V2Pd8In (space group C2/m)
functional: r²SCAN
DOS at E<sub>F</sub>: 0.73 per eV per atom

nickel zinc germanide Ni<sub>13</sub>ZnGe<sub>8</sub> (space group P3<sub>1</sub>21)
functional: r²SCAN
DOS at E<sub>F</sub>: 0.46 per eV per atom